| Crystal | System | Theory | Remark | Initial-state O 1s binding-energy shift (relative to its element's mean in the defect-free film) [eV] | Initial-state O 1s binding-energy shift (relative to the same atom without the defect) [eV] |
|---|---|---|---|---|---|
| InGaZnO4 in the amorphous phase | O atom (bonded to 1 In, 1 Ga and 1 Zn; 3.16 Å from the defect) at interstitial H (charge +1; as a hydroxyl; nearest metals Ga at 2.4 Å, Ga at 2.7 Å, Zn at 2.7 Å, Ga at 2.8 Å and Ga at 3.2 Å) | r²SCAN | not checked against measurements; a learned potential made the glass; includes a lasting rearrangement of the glass; without the cell's charged background, about 0.2 eV higher per unit of positive charge; with the core hole its sign may differ | 0.23 | 0.25 |